Computed values

Formula & Symmetry & Theory & Result \\
\hline
PbSe2 & P42/mnm & GGA-PBEsol & lowest zone-centre optic mode frequency (negative when imaginary) -74.46 cm^-1 \\
ordered In0.2Ga0.8P0.4Sb0.6 & R3m & GGA-PBEsol & elastic modulus C33 120.3 GPa; elastic modulus C44 29.29 GPa; Poisson's ratio (Hill) 0.264; empirical Vickers hardness estimate 4.959 GPa; polycrystalline longitudinal sound velocity 4.432 km/s; transverse wave speed cT in a polycrystalline solid 2.510 km/s \\